Relaxed structures from a DFT study of the gas-phase protolysis Cu(hfac)(cod) + HI → Cu(cod)I + Hhfac; Hhfac: hexafluoroacetylacetone (enol), cod: 1,5-cyclooctadiene, hfac: hexafluoroacetylacetonate

They can include metastable forms and fragments. Learned potentials proposed many of the starting structures.

A free molecule (8 C, 1 Cu, 12 H and 1 I atoms, singlet), relaxed in ωB97X-D3(BJ):
22
pbc="F F F"
Cu 1.79 0.526 0.254
C 0.224 1.122 -1.151
H 0.875 1.649 -1.859
C 0.026 1.727 0.059
H 0.516 2.698 0.209
C -0.906 1.308 1.173
H -1.85 1.875 1.077
H -0.454 1.645 2.12
C -1.224 -0.198 1.278
H -1.942 -0.497 0.503
H -1.736 -0.364 2.239
C 0.003 -1.079 1.229
H 0.48 -1.304 2.19
C 0.565 -1.621 0.131
H 1.438 -2.265 0.291
C 0.15 -1.449 -1.313
H 1.053 -1.588 -1.93
H -0.533 -2.267 -1.603
C -0.499 -0.099 -1.686
H -0.518 -0.028 -2.784
H -1.549 -0.073 -1.368
I 4.091 0.282 0.941

The products' complex (13 C, 1 Cu, 6 F, 14 H, 1 I and 2 O atoms, singlet), relaxed in ωB97X-D3(BJ):
37
pbc="F F F"
Cu 0.55 -0.617 -0.651
C -0.041 0.172 -2.951
H 0.917 0.639 -3.205
C -0.824 0.817 -2.061
H -0.456 1.78 -1.686
C -2.171 0.387 -1.522
H -2.974 0.81 -2.151
H -2.289 0.853 -0.531
C -2.393 -1.134 -1.378
H -2.656 -1.579 -2.347
H -3.273 -1.283 -0.734
C -1.233 -1.901 -0.769
H -1.333 -2.169 0.289
C -0.183 -2.465 -1.441
H 0.463 -3.145 -0.874
C 0.127 -2.386 -2.919
H 1.222 -2.457 -3.022
H -0.285 -3.282 -3.418
C -0.365 -1.124 -3.66
H 0.119 -1.109 -4.649
H -1.443 -1.187 -3.855
O 0.156 0.818 1.02
C 0.083 0.704 2.237
C 0.93 1.373 3.19
H 0.685 1.327 4.248
C 2.01 2.113 2.801
O 2.537 2.253 1.613
C 2.787 2.949 3.827
F 2.755 4.244 3.479
F 4.065 2.558 3.877
F 2.267 2.837 5.058
C -1.012 -0.247 2.795
F -1.37 0.064 4.049
F -0.545 -1.509 2.794
F -2.109 -0.21 2.027
I 3.023 -0.452 -0.448
H 2.259 1.557 0.964
